hybrid DFT (HSE06) gives Mg on C's site next to a vacancy of C in C (space group Fd-3m) (charge -3, spin 1/2, about Ci symmetry, nucleus: C with 3 C at 1.49 to 1.51 Å and 1 Mg at 2.07 Å, with the most spin, mean of 2 alike) a ¹³C hyperfine A-tensor eigenvalue closest to zero of 61.0 MHz, an A(¹³C) principal value (second largest in magnitude) of 61.6 MHz, a largest-magnitude principal component of the carbon-13 HFC tensor of 134 MHz and a core-polarization correction to the ¹³C Fermi-contact hyperfine coupling of -27.3 MHz. hybrid DFT (HSE06) gives Be on Si's site next to Sc on Si's site in 4H-SiC (space group P63mc) (4H polytype, charge -2, spin 1/2, on the hexagonal site of Si and the quasi-cubic site of Si, about Cs symmetry, nucleus: C with 3 Si at 1.87 to 1.88 Å, 1 Be at 1.92 Å and 1 Sc at 2.79 Å, 3.2 Å from the atom with the most spin) a ¹³C hyperfine A-tensor eigenvalue closest to zero of 2.18 MHz, an A(¹³C) principal value (second largest in magnitude) of 2.90 MHz, a largest-magnitude principal component of the carbon-13 HFC tensor of 9.31 MHz and a core-polarization correction to the ¹³C Fermi-contact hyperfine coupling of -2.45 MHz.